- 4-layer MoS$_2$ slab in the AbA CaC AbA BaB configuration, site order: bottom to top, uppercase = anion: r2SCAN+rVV10 lattice constant (fixed at the lone layer's) 3.171 Å
- amorphous In-Zn oxide (In:Zn = 1:1), In atom (bonded to 6 O; 3.93 Å from the defect) at interstitial H (charge -1; as a hydroxyl; nearest metals Zn at 2.4 Å, Zn at 2.6 Å, Zn at 2.7 Å, Zn at 2.7 Å and Zn at 2.9 Å): LAK on r2SCAN geometries (remark: such values missed their lab check, which had only other elements; a learned potential made the glass; it may ionize in a larger cell; metals trap two of the electrons, and in HSE06 such forms are almost never as stable as charge +1; includes a lasting rearrangement of the glass) quadrupole coupling C_Q of ¹¹⁵In 216 MHz
- gaseous RhClBr2, name: dibromochlororhodium: ωB97M-V//ωB97X-D3(BJ) (remark: a ground state's spin is unsure) change in the anion's energy on relaxing from the neutral's geometry -1.04 eV
- aqueous oxidation of the Si-Si bond of SiH2(OH)-Si(SiH3)2GeH3 (a cluster model of SiGe) by HO2⁻, stepwise oxidation mechanism, 3 additional explicit waters, etchant concentration 1 mol/L: PBE0-D3(BJ)/SMD//B3LYP-D4 (remark: this method missed its lab check) Gibbs energy barrier at 25 °C (largest rise from the reactants or any minimum reached first) 34.1 kJ/mol, log10 of the Eyring rate per bond in s⁻¹ (25 °C, 1 mol/L of etchant) 6.8